Compound & System & Functional & Remark & Minimum bond distance r$_{min}$(Ga–O) [Å] & Ga-O bond length (max) [Å] & Shortest Ga–F_ads bond distance [Å] & Ga-F bond length to adsorbate (max) [Å] \\
\hline
bare (010) β-Ga$_2$O$_3$ & surface Ga atom (bonded to 3 O, and to 2 F of the adsorbate; 0.1 Å above the adsorbate-free surface's top heavy atom) beside reacted MoF6 (split into F4Mo (on Ga and O) and 2 × F (on Ga)), θ = 0.73 nm⁻² & r²SCAN+rVV10 & the surface is metastable, as it has a lower form; other products may be lower & 1.79 & 2.26 & 1.87 & 1.91 \\